First-principles data

## amorphous In-Ga oxide (In:Ga = 1:5), In atom (bonded to 6 O; 3.92 Å from the defect) at an O vacancy (charge +2; the missing O was bonded to 3 Ga; nearest metals Ga at 2.1 Å, Ga at 2.3 Å, Ga at 2.7 Å, Ga at 2.7 Å and Ga at 3.8 Å)
HSE06 on r2SCAN geometries results
remark: such values missed their lab check, which had only other elements; a learned potential made the glass
¹¹⁵In quadrupolar coupling constant C_Q: -217 MHz

## a-InGaZnO (In:Ga:Zn = 4:1:1), In atom (with a share of the trapped electrons; neighbours O at 2.16, 2.18, 2.30 and 2.50 Å; nearest metal Ga at 2.78 Å; 3.07 Å from the defect) at an O vacancy holding one H (charge -1; as H on metal; the missing O was bonded to 3 In; nearest metals In at 2.0 Å, In at 2.1 Å, In at 2.3 Å, In at 3.1 Å and In at 3.3 Å)
HSE06 on r2SCAN geometries results
remark: such values missed their lab check, which had only other elements; a learned potential made the glass; metals trap two of the electrons, and in HSE06 such forms are almost never as stable as charge +1; includes a lasting rearrangement of the glass
¹¹⁵In quadrupolar coupling constant C_Q: -306 MHz
quadrupolar asymmetry parameter ηQ: 0.36

## amorphous In2O3, In atom (bonded to 5 O; 3.80 Å from the defect) at an O vacancy holding one H (charge +1; as H on metal; the missing O was bonded to 4 In; nearest metals In at 2.3 Å, In at 2.4 Å, In at 2.5 Å, In at 2.5 Å and In at 3.0 Å)
r²SCAN results
remark: such values missed their lab check, which had only other elements; a learned potential made the glass
¹¹⁵In quadrupolar coupling constant C_Q: 188 MHz
quadrupolar asymmetry parameter ηQ: 0.48

## amorphous In-Ga-O with In:Ga = 3:1, In atom (bonded to 5 O; 3.71 Å from the defect) at interstitial H (charge -1; as H on metal; nearest metals In at 1.8 Å, In at 2.1 Å, In at 2.8 Å, In at 2.9 Å and In at 3.5 Å)
LAK on r2SCAN geometries results
remark: such values missed their lab check, which had only other elements; a learned potential made the glass; usually not the lowest form at this charge
¹¹⁵In quadrupolar coupling constant C_Q: -113 MHz